Relaxed structures from a DFT study of Sn on Ga's site at the As core of the Lomer edge dislocation in GaAs (F-43m)

They can include metastable forms and reference structures, such as a clean host or a free molecule. Learned potentials proposed many of the starting structures, and made any amorphous part.

The defect in the dipole's cell (As280Ga279Sn, net moment 1 μB), relaxed in r2SCAN:
560
Lattice="19.9079 -20.1493 -2.0116 19.9108 20.1493 1.9971 0 0 16.0337" pbc="T T T"
As 19.536 -19.478 -1.899
Ga 19.959 -17.973 0.042
As 22.059 -16.558 0.002
As 18.076 -16.496 0.001
Ga 24.44 -12.268 0.001
Ga 20.445 -12.228 0.002
Ga 16.54 -12.128 0.001
Ga 12.627 -11.978 -0.004
As 26.515 -10.881 -0.008
As 22.459 -10.8 -0.006
As 10.612 -10.673 -0.004
As 14.631 -10.671 -0.004
As 18.53 -10.745 -0.005
Ga 8.63 -6.675 -0.003
Ga 12.596 -6.672 -0.005
Ga 16.497 -6.559 -0.006
Ga 20.369 -6.469 -0.007
Ga 24.381 -6.462 -0.009
Ga 28.469 -6.388 -0.01
Ga 32.56 -6.393 -0.011
As 10.611 -5.361 -0.004
As 6.724 -5.224 -0.003
As 14.501 -5.222 -0.005
As 18.354 -5.034 -0.007
As 22.319 -5.023 -0.009
As 26.359 -4.975 -0.009
As 34.675 -4.987 -0.011
As 30.515 -4.87 -0.01
Ga 9.399 -1.239 -0.003
Ga 11.833 -1.239 -0.004
Ga 1.57 -0.771 0.011
Ga 5.561 -0.826 -0.001
Ga 15.679 -0.821 -0.006
Ga 19.691 -0.739 -0.007
Ga 23.728 -0.696 -0.008
Ga 37.249 -0.744 -0.007
Ga 27.802 -0.624 -0.01
Ga 33.215 -0.637 -0.01
As 19.553 -19.407 2.009
Ga 18.299 -15.076 2.004
Ga 22.264 -15.126 2.005
As 20.335 -13.658 1.999
As 24.351 -13.732 1.996
As 16.473 -13.514 1.999
Ga 18.53 -9.351 1.999
Ga 22.458 -9.354 1.998
Ga 26.501 -9.393 1.996
Ga 30.519 -9.406 1.993
Ga 10.613 -9.331 2
Ga 14.623 -9.327 2
As 8.603 -8.017 2.001
As 12.619 -8.013 2
As 16.575 -7.928 1.999
As 20.471 -7.893 1.997
As 24.467 -7.923 1.996
As 28.506 -7.882 1.994
Ga 10.613 -4.029 2
Ga 6.845 -3.864 2.002
Ga 14.386 -3.861 1.999
Ga 18.161 -3.621 1.997
Ga 22.13 -3.591 1.995
Ga 26.222 -3.517 1.995
Ga 34.8 -3.533 1.995
Ga 30.511 -3.373 1.994
As 8.789 -2.511 2.001
As 12.438 -2.513 2
As 5.12 -2.214 2.004
As 16.109 -2.212 1.998
As 20.048 -2.144 1.997
As 24.058 -2.115 1.996
As 36.973 -2.138 2.006
As 28.216 -2.019 1.994
As 32.812 -2.025 1.997
Ga 8.192 1.91 2.003
Ga 13.053 1.908 1.999
Ga 4.069 2.102 2.012
Ga 17.179 2.099 1.997
Ga 21.19 2.147 1.997
Ga 25.118 2.21 1.996
Ga 35.928 2.211 1.999
Ga 28.788 2.677 1.996
Ga 32.257 2.674 1.992
As 10.617 3.104 2.001
As 6.247 3.469 2.005
As 14.991 3.467 1.999
As 19.096 3.584 1.998
As 23.061 3.645 1.996
As 26.766 3.932 1.995
As 34.28 3.931 1.993
As 30.525 4.273 1.993
Ga 8.601 7.718 2.003
Ga 12.631 7.714 2
Ga 16.707 7.862 1.999
Ga 20.696 7.902 1.997
Ga 24.593 8.007 1.996
Ga 28.508 8.169 1.994
As 10.615 9.238 2
As 14.628 9.258 2
As 18.682 9.338 1.998
As 22.606 9.396 1.996
As 26.501 9.47 1.995
Ga 24.642 13.584 1.994
Ga 16.749 13.675 1.999
Ga 20.768 13.67 1.997
As 18.815 15.117 1.999
As 22.782 15.111 1.996
Ga 19.953 -17.992 4
As 22.049 -16.561 3.999
As 18.08 -16.497 4.002
Ga 24.434 -12.276 3.998
Ga 20.445 -12.232 4.001
Ga 16.543 -12.134 4.002
Ga 12.628 -11.978 4.003
As 26.511 -10.885 3.997
As 22.458 -10.802 4
As 10.612 -10.673 4.004
As 14.634 -10.675 4.003
As 18.53 -10.748 4.001
Ga 8.631 -6.676 4.005
Ga 12.595 -6.671 4.003
Ga 16.497 -6.559 4.002
Ga 20.369 -6.468 4
Ga 24.382 -6.461 3.999
Ga 28.471 -6.386 3.998
Ga 32.563 -6.391 3.998
As 10.611 -5.36 4.005
As 6.725 -5.224 4.006
As 14.501 -5.222 4.003
As 18.354 -5.033 4.001
As 22.319 -5.023 4
As 26.36 -4.975 4
As 34.678 -4.986 3.998
As 30.516 -4.868 3.998
Ga 9.399 -1.238 4.005
Ga 11.833 -1.238 4.005
Ga 5.558 -0.822 4.008
Ga 15.679 -0.821 4.002
Ga 1.546 -0.74 4.012
Ga 19.691 -0.739 4.001
Ga 23.728 -0.696 4.001
Ga 37.308 -0.698 3.998
Ga 27.804 -0.623 3.998
Ga 33.233 -0.628 3.998
As 7.751 0.53 4.007
As 13.481 0.528 4.003
As 3.681 0.697 4.011
As 17.553 0.697 4.001
As 21.585 0.747 4.001
As 25.616 0.827 4
As 35.43 0.83 3.999
As 29.278 1.338 3.999
As 31.767 1.338 3.996
Ga 10.617 4.631 4.005
Ga 6.407 4.915 4.009
Ga 14.829 4.908 4.003
Ga 18.882 5.007 4.002
Ga 22.843 5.058 4
Ga 26.677 5.304 3.999
Ga 34.37 5.306 3.997
Ga 30.524 5.573 3.997
As 8.583 6.213 4.006
As 12.649 6.21 4.004
As 16.793 6.409 4.003
As 20.807 6.481 4.001
As 24.662 6.631 4
As 28.515 6.835 3.998
As 32.533 6.837 3.996
Ga 14.634 10.747 4.004
Ga 18.68 10.782 4.002
Ga 22.608 10.789 4
Ga 26.512 10.815 3.999
As 16.669 12.217 4.003
As 20.666 12.249 4.001
As 24.56 12.216 3.999
As 12.626 12.262 4.005
Ga 19.003 16.544 4.004
Ga 22.985 16.516 4.005
As 21.094 17.991 4.013
As 19.553 -19.408 5.99
Ga 18.299 -15.075 5.999
Ga 22.264 -15.126 5.993
As 20.335 -13.658 6.003
As 24.351 -13.732 6
As 16.473 -13.513 6.005
Ga 18.53 -9.351 6.004
Ga 22.458 -9.354 6.002
Ga 26.501 -9.393 5.999
Ga 30.519 -9.407 6.001
Ga 10.613 -9.331 6.008
Ga 14.623 -9.327 6.005
As 8.603 -8.017 6.01
As 12.62 -8.013 6.007
As 16.575 -7.928 6.006
As 20.471 -7.893 6.004
As 24.467 -7.923 6.003
As 28.506 -7.882 6.001
Ga 10.614 -4.029 6.009
Ga 6.845 -3.864 6.01
Ga 14.386 -3.861 6.008
Ga 18.161 -3.621 6.006
Ga 22.131 -3.591 6.004
Ga 26.222 -3.517 6.004
Ga 34.81 -3.523 5.999
Ga 30.515 -3.37 6.002
As 8.79 -2.511 6.009
As 12.438 -2.513 6.009
As 5.12 -2.214 6.011
As 16.11 -2.212 6.006
As 20.048 -2.144 6.005
As 24.058 -2.115 6.005
As 36.983 -2.123 5.996
As 28.217 -2.018 6.002
As 32.818 -2.021 6.001
Ga 8.189 1.911 6.01
Ga 13.052 1.909 6.007
Ga 4.061 2.105 6.012
Ga 17.179 2.099 6.005
Ga 21.191 2.147 6.005
Ga 25.119 2.21 6.004
Ga 35.934 2.214 6
Ga 28.79 2.677 6.003
Ga 32.258 2.676 5.999
As 10.617 3.105 6.009
As 6.244 3.469 6.01
As 14.991 3.467 6.007
As 19.096 3.584 6.007
As 23.061 3.645 6.005
As 26.767 3.931 6.003
As 34.282 3.931 5.999
As 30.525 4.274 6.001
Ga 8.599 7.718 6.009
Ga 12.63 7.714 6.008
Ga 16.707 7.861 6.007
Ga 20.696 7.902 6.005
Ga 24.593 8.007 6.004
Ga 28.509 8.169 6.002
As 10.614 9.238 6.008
As 14.628 9.258 6.008
As 18.682 9.337 6.006
As 22.606 9.396 6.004
As 26.501 9.469 6.003
Ga 24.644 13.582 6.005
Ga 16.752 13.677 6.008
Ga 20.768 13.671 6.006
As 18.816 15.118 6.009
As 22.784 15.107 6.008
Ga 19.958 -17.974 7.958
As 22.058 -16.558 7.995
As 18.076 -16.496 8.002
Ga 24.44 -12.268 7.996
Ga 20.445 -12.228 8
Ga 16.54 -12.128 8.003
Ga 12.628 -11.978 8.011
As 26.515 -10.881 8.003
As 22.459 -10.8 8.007
As 10.612 -10.673 8.013
As 14.631 -10.671 8.009
As 18.53 -10.745 8.008
Ga 8.631 -6.676 8.014
Ga 12.596 -6.672 8.012
Ga 16.497 -6.56 8.011
Ga 20.369 -6.469 8.008
Ga 24.382 -6.462 8.007
Ga 28.47 -6.387 8.005
Ga 32.562 -6.391 8.003
As 10.612 -5.361 8.013
As 6.725 -5.224 8.014
As 14.501 -5.222 8.012
As 18.354 -5.034 8.01
As 22.319 -5.023 8.008
As 26.36 -4.975 8.008
As 34.678 -4.986 7.998
As 30.516 -4.87 8.004
Ga 9.399 -1.238 8.012
Ga 11.833 -1.238 8.013
Ga 5.558 -0.822 8.014
Ga 15.679 -0.821 8.011
Ga 1.546 -0.74 8.012
Ga 19.692 -0.739 8.009
Ga 23.728 -0.696 8.009
Ga 37.308 -0.699 7.996
Ga 27.804 -0.623 8.006
Ga 33.233 -0.628 8.004
As 7.751 0.53 8.014
As 13.481 0.528 8.011
As 3.681 0.697 8.014
As 17.553 0.697 8.009
As 21.585 0.747 8.01
As 25.616 0.827 8.008
As 35.43 0.829 8.001
As 29.278 1.339 8.007
As 31.767 1.338 8.003
Ga 10.617 4.631 8.012
Ga 6.407 4.915 8.012
Ga 14.83 4.908 8.011
Ga 18.882 5.007 8.011
Ga 22.843 5.058 8.009
Ga 26.677 5.304 8.007
Ga 34.37 5.306 8.001
Ga 30.524 5.574 8.005
As 8.583 6.213 8.013
As 12.649 6.21 8.012
As 16.793 6.409 8.011
As 20.807 6.481 8.009
As 24.662 6.631 8.008
As 28.514 6.835 8.006
As 32.533 6.837 8.004
Ga 14.635 10.747 8.012
Ga 18.68 10.782 8.01
Ga 22.608 10.788 8.009
Ga 26.514 10.813 8.007
As 16.67 12.217 8.011
As 20.666 12.247 8.009
As 24.562 12.213 8.008
As 12.626 12.261 8.012
Ga 22.982 16.524 8.009
Ga 19.006 16.553 8.011
As 21.092 18.001 8.009
As 19.537 -19.478 9.898
Ga 18.298 -15.053 9.977
Ga 22.279 -15.091 9.96
As 24.367 -13.718 10.004
As 20.337 -13.649 10.011
As 16.466 -13.504 10.009
Ga 18.53 -9.351 10.012
Ga 22.459 -9.353 10.01
Ga 26.5 -9.394 10.009
Ga 30.519 -9.407 10.009
Ga 10.613 -9.331 10.017
Ga 14.624 -9.328 10.015
As 8.603 -8.017 10.018
As 12.62 -8.014 10.016
As 16.576 -7.929 10.015
As 20.471 -7.893 10.013
As 24.468 -7.923 10.011
As 28.506 -7.883 10.009
Ga 10.614 -4.029 10.017
Ga 6.845 -3.864 10.018
Ga 14.386 -3.861 10.016
Ga 18.161 -3.621 10.014
Ga 22.131 -3.591 10.012
Ga 26.222 -3.518 10.012
Ga 34.799 -3.533 10.002
Ga 30.511 -3.373 10.008
As 8.789 -2.511 10.016
As 12.438 -2.513 10.017
As 5.12 -2.214 10.017
As 16.11 -2.213 10.015
As 20.048 -2.145 10.014
As 24.058 -2.116 10.013
As 36.973 -2.138 9.988
As 28.216 -2.019 10.01
As 32.812 -2.025 10.005
Ga 8.191 1.909 10.017
Ga 13.053 1.908 10.015
Ga 4.069 2.102 10.013
Ga 17.179 2.099 10.014
Ga 21.191 2.147 10.014
Ga 25.118 2.21 10.012
Ga 35.928 2.211 10
Ga 28.788 2.677 10.01
Ga 32.256 2.674 10.007
As 10.618 3.105 10.016
As 6.247 3.469 10.016
As 14.992 3.467 10.015
As 19.096 3.584 10.015
As 23.061 3.645 10.013
As 26.766 3.932 10.011
As 34.28 3.932 10.006
As 30.525 4.274 10.009
Ga 8.601 7.718 10.015
Ga 12.631 7.714 10.016
Ga 16.707 7.862 10.016
Ga 20.696 7.902 10.013
Ga 24.593 8.007 10.012
Ga 28.509 8.169 10.011
As 10.615 9.238 10.016
As 14.628 9.258 10.017
As 18.683 9.338 10.014
As 22.606 9.396 10.013
As 26.501 9.47 10.012
Ga 24.644 13.582 10.011
Ga 16.751 13.677 10.015
Ga 20.768 13.671 10.013
As 18.816 15.118 10.012
As 22.784 15.107 10.009
Sn 19.989 -17.999 12.017
As 22.186 -16.472 12.015
As 17.978 -16.425 12.018
Ga 24.436 -12.269 12.015
Ga 20.448 -12.226 12.018
Ga 16.544 -12.131 12.018
Ga 12.628 -11.978 12.02
As 26.513 -10.883 12.014
As 22.459 -10.798 12.017
As 10.613 -10.674 12.021
As 14.634 -10.674 12.019
As 18.531 -10.746 12.018
Ga 8.63 -6.675 12.022
Ga 12.595 -6.672 12.02
Ga 16.497 -6.559 12.019
Ga 20.369 -6.469 12.017
Ga 24.381 -6.462 12.016
Ga 28.469 -6.388 12.014
Ga 32.56 -6.393 12.012
As 10.611 -5.361 12.021
As 6.724 -5.224 12.022
As 14.501 -5.222 12.02
As 18.354 -5.034 12.018
As 22.319 -5.023 12.017
As 26.359 -4.975 12.016
As 34.675 -4.987 12.008
As 30.514 -4.87 12.013
Ga 9.399 -1.239 12.02
Ga 11.833 -1.239 12.021
Ga 1.569 -0.771 12.013
Ga 5.561 -0.826 12.022
Ga 15.679 -0.821 12.019
Ga 19.691 -0.739 12.018
Ga 23.728 -0.696 12.017
Ga 37.251 -0.742 12
Ga 27.802 -0.624 12.014
Ga 33.215 -0.637 12.011
As 7.752 0.531 12.023
As 13.481 0.528 12.019
As 3.682 0.699 12.02
As 17.553 0.697 12.018
As 21.585 0.747 12.018
As 25.615 0.827 12.016
As 35.412 0.825 12.001
As 29.274 1.339 12.015
As 31.761 1.337 12.011
Ga 10.619 4.63 12.02
Ga 6.413 4.913 12.017
Ga 14.83 4.908 12.02
Ga 18.882 5.007 12.019
Ga 22.843 5.058 12.017
Ga 26.676 5.304 12.016
Ga 34.368 5.305 12.007
Ga 30.523 5.574 12.013
As 8.586 6.214 12.021
As 12.65 6.21 12.021
As 16.793 6.409 12.02
As 20.807 6.481 12.018
As 24.662 6.631 12.017
As 28.514 6.835 12.015
As 32.533 6.837 12.013
Ga 14.634 10.747 12.021
Ga 18.68 10.782 12.019
Ga 22.608 10.788 12.017
Ga 26.512 10.815 12.016
As 16.669 12.217 12.019
As 20.666 12.248 12.017
As 24.56 12.216 12.017
As 12.626 12.262 12.019
Ga 19.003 16.544 12.017
Ga 22.985 16.516 12.013
As 21.093 17.991 12.006
As 24.367 -13.718 14.026
As 20.337 -13.649 14.025
As 16.466 -13.504 14.028
Ga 18.53 -9.351 14.024
Ga 22.459 -9.353 14.023
Ga 26.5 -9.394 14.019
Ga 30.519 -9.407 14.018
Ga 10.613 -9.331 14.025
Ga 14.624 -9.328 14.024
As 8.603 -8.017 14.026
As 12.62 -8.014 14.024
As 16.576 -7.929 14.023
As 20.471 -7.893 14.022
As 24.467 -7.923 14.02
As 28.506 -7.883 14.018
Ga 10.613 -4.029 14.025
Ga 6.845 -3.864 14.026
Ga 14.386 -3.861 14.024
Ga 18.161 -3.621 14.022
Ga 22.13 -3.591 14.021
Ga 26.221 -3.518 14.02
Ga 34.793 -3.538 14.015
Ga 30.508 -3.375 14.018
As 8.789 -2.51 14.025
As 12.437 -2.513 14.025
As 5.119 -2.213 14.027
As 16.109 -2.213 14.023
As 20.048 -2.145 14.022
As 24.058 -2.116 14.022
As 36.969 -2.144 14.013
As 28.215 -2.019 14.019
As 32.808 -2.027 14.018
Ga 8.206 1.907 14.027
Ga 13.056 1.907 14.024
Ga 4.117 2.076 14.029
Ga 17.179 2.099 14.022
Ga 21.19 2.147 14.022
Ga 25.117 2.21 14.021
Ga 35.883 2.182 14.016
Ga 28.785 2.677 14.02
Ga 32.248 2.673 14.016
As 10.621 3.105 14.026
As 6.266 3.472 14.027
As 14.992 3.467 14.024
As 19.096 3.584 14.023
As 23.06 3.645 14.021
As 26.764 3.932 14.02
As 34.269 3.935 14.016
As 30.519 4.275 14.018
Ga 8.601 7.718 14.026
Ga 12.63 7.714 14.025
Ga 16.707 7.862 14.024
Ga 20.696 7.902 14.022
Ga 24.593 8.007 14.021
Ga 28.509 8.169 14.019
As 10.615 9.238 14.025
As 14.627 9.258 14.025
As 18.682 9.338 14.023
As 22.606 9.396 14.021
As 26.501 9.47 14.02
Ga 24.642 13.585 14.021
Ga 16.749 13.676 14.024
Ga 20.768 13.671 14.022
As 18.815 15.117 14.022
As 22.782 15.111 14.021
Ga 18.297 -15.053 14.059
Ga 22.28 -15.09 14.071
As 7.752 0.531 16.031
As 13.482 0.528 16.029
As 3.683 0.699 16.039
As 17.553 0.697 16.026
As 21.585 0.747 16.026
As 25.615 0.827 16.025
As 35.412 0.825 16.032
As 29.274 1.339 16.025
As 31.761 1.337 16.022
Ga 10.619 4.631 16.031
Ga 6.413 4.912 16.037
Ga 14.83 4.908 16.028
Ga 18.882 5.007 16.027
Ga 22.843 5.058 16.026
Ga 26.676 5.304 16.025
Ga 34.368 5.305 16.025
Ga 30.523 5.574 16.023
As 8.586 6.214 16.031
As 12.65 6.21 16.029
As 16.793 6.409 16.028
As 20.807 6.481 16.026
As 24.662 6.631 16.025
As 28.514 6.835 16.024
As 32.532 6.837 16.022
Ga 14.633 10.747 16.029
Ga 18.679 10.782 16.027
Ga 22.608 10.788 16.025
Ga 26.513 10.815 16.024
As 16.669 12.217 16.028
As 20.666 12.248 16.026
As 24.56 12.216 16.024
As 12.625 12.262 16.029
Ga 19.002 16.542 16.028
Ga 22.981 16.523 16.026
As 21.088 18.003 16.026
